DFT results

- FLi$_3$O (R$\bar{3}$m, rhombohedral): r2SCAN formation enthalpy -2.42 eV per atom